Simulation summary

At the PBEsol level, Sc₄Pd₃Au in No. 6 shows a density of states within about 0.2 eV of the Fermi level of 0.660 states/eV per atom.
At the MS-PBEl level, RhSbS in Pmn21 (+0.75% uniaxial strain along [100]) (remark: doubtful: the gap is so narrow that the bands may be crossed or inverted) shows a calculated band gap of 0.1 eV.
At the r2SCAN level, TiNbPt10 in C2/m shows a density of 18.80 g/cm³, a mean distance to the nearest neighbour of 2.728 Å, a lattice constant a of 7.827 Å, a lattice constant b of 7.995 Å, a lattice constant c of 6.221 Å and a β of the conventional cell of 108.3 °.
At the r2SCAN level, Mg₂LaBiO₆ in No. 146 (R3-ordered, unlike-pair fraction 100%) shows a calculated band gap of 1.8 eV.
At the rMS-RPBEl level, Hf4CrC2Te in P-6m2 (on the lattice of Hf4AlC2Te) shows a magnetic moment of 0.4 μB per atom.
According to r2SCAN, BaCu₂Al in No. 166 has a bulk modulus of 54 GPa.
According to optPBE-vdW, CaMg₂AgSi in No. 107 (at the lattice parameters of BaMg₂AgSi) has a density of states within about 0.2 eV of the Fermi level of 0.441 states/eV per atom.
According to BEEF-vdW, Ti2OF5 in Imm2 has a magnetic moment of 0.1 μB per atom.
At the Stillinger-Weber (force field) level, Cd2Zn3S2Te3 in R3m shows an elastic constant C44 of 24.98 GPa, a Poisson's ratio (Hill average) of 0.311, a longitudinal speed of sound in a polycrystal of 4.332 km/s, a transverse speed of sound in a polycrystal of 2.270 km/s and an elastic Debye temperature of 252.8 K.
According to GLLB-SC, AgNCO in No. 11 (at 4.5 GPa) has an electron effective mass of 1.36 electron masses.
At the PBEsol level, Ag₃CuSe₂ in No. 155 shows a formation energy of 0.0 eV per atom.
According to r2SCAN, IrMn in P4/mmm (+3.6% shear strain between [110] and [001]) (remark: doubtful: the result may have an error that comes from the set-up or the analysis) has a largest spin moment on one atom of 3.447 μB.